Computed values

ZB gallium(III) arsenide, C-on-Ga substitution (C_Ga), charge state -1, free-carrier scattering neglected by r2SCAN + T-matrix and Boltzmann transport (remark: this method missed its lab check on dopants that give free carriers; the defect's scattering is probably a little low) -> lattice thermal conductivity at 300 K (1e17 defects/cm³) 42.5 W/(m K), lattice thermal conductivity at 300 K (1e18 defects/cm³) 42.0 W/(m K), lattice thermal conductivity at 300 K (1e19 defects/cm³) 37.5 W/(m K), lattice thermal conductivity at 300 K (1e20 defects/cm³) 21.6 W/(m K), lattice thermal conductivity at 300 K (1e21 defects/cm³) 7.52 W/(m K)
3C-SiC (F-43m), H on C's site, neutral, 1 unpaired electron, H relaxed off the site by r2SCAN + T-matrix and Boltzmann transport (remark: this method missed its lab check; leaves out scattering by the defect's spin or reorientation; may not be converged in the phonon mesh; rough, as it's largely extrapolated to long waves) -> lattice thermal conductivity at 300 K (1e21 defects/cm³) 69.4 W/(m K)
cubic boron arsenide (F-43m), S-on-As substitution (S_As), charge state +1, free-carrier scattering neglected by HSE06 (partly with r2SCAN force constants) + T-matrix and Boltzmann transport (remark: the same calculation in r2SCAN missed its lab check on dopants that give free carriers) -> lattice thermal conductivity at 300 K (1e17 defects/cm³) 1610 W/(m K), lattice thermal conductivity at 300 K (1e18 defects/cm³) 1450 W/(m K), lattice thermal conductivity at 300 K (1e19 defects/cm³) 826 W/(m K), lattice thermal conductivity at 300 K (1e20 defects/cm³) 269 W/(m K), lattice thermal conductivity at 300 K (1e21 defects/cm³) 100 W/(m K)
2H-aluminum nitride, C-on-Al substitution (C_Al), charge state -1, off-center C, free-carrier scattering neglected, defect concentration 1×10²⁰ cm⁻³, directionally averaged by r2SCAN + T-matrix and Boltzmann transport (remark: this method missed its lab check on dopants that give free carriers; the defect's scattering is probably a little low) -> lattice thermal conductivity at 300 K (free paths limited by boundaries to 20 nm) 27.3 W/(m K), lattice thermal conductivity at 300 K (free paths limited by boundaries to 100 nm) 56.9 W/(m K), lattice thermal conductivity at 300 K (free paths limited by boundaries to 1000 nm) 106 W/(m K)
ZnInGaO4 (R3m), Ge on Ga's site, ordered model, charge +1, no free-carrier scattering, 1e20 defects/cm³, averaged over directions by PBEsol (partly with r2SCAN force constants) + T-matrix and Boltzmann transport (remark: the same calculation in r2SCAN missed its lab check on dopants that give free carriers; the defect's scattering is probably a little low; the real, disordered material conducts heat much less well) -> lattice thermal conductivity at 300 K (with only the defect's force-constant change) 22.8 W/(m K)
beta-Si3N4 (P63/m), V on Si's site, charge -1, 2 unpaired electrons, no free-carrier scattering, 1e20 defects/cm³, averaged over directions by PBEsol (partly with r2SCAN force constants) + T-matrix and Boltzmann transport (remark: the same calculation in r2SCAN missed its lab check on dopants that give free carriers; leaves out scattering by the defect's spin or reorientation; this method makes the pure crystal's conductivity far too high) -> lattice thermal conductivity at 300 K (with only the defect's mass change) 132 W/(m K)
cubic diamond (carbon), Al interstitial defect (Al_i), [defect] = 1×10²⁰ cm⁻³, q = -1, ignoring scattering from mobile carriers by r2SCAN + T-matrix and Boltzmann transport (remark: this method missed its lab check on dopants that give free carriers) -> lattice thermal conductivity at 300 K (free paths limited by boundaries to 20 nm) 52.0 W/(m K), lattice thermal conductivity at 300 K (free paths limited by boundaries to 100 nm) 114 W/(m K), lattice thermal conductivity at 300 K (free paths limited by boundaries to 1000 nm) 212 W/(m K)
β-gallia (C2/m), Cu-on-Ga substitution (Cu_Ga), octahedral Ga site, neutral, 2 unpaired electrons, averaged over directions by r2SCAN + T-matrix and Boltzmann transport (remark: this method missed its lab check; leaves out scattering by the defect's spin or reorientation) -> lattice thermal conductivity at 300 K (1e17 defects/cm³) 18.7 W/(m K), lattice thermal conductivity at 300 K (1e18 defects/cm³) 18.7 W/(m K), lattice thermal conductivity at 300 K (1e19 defects/cm³) 18.7 W/(m K), lattice thermal conductivity at 300 K (1e20 defects/cm³) 18.3 W/(m K), lattice thermal conductivity at 300 K (1e21 defects/cm³) 15.5 W/(m K)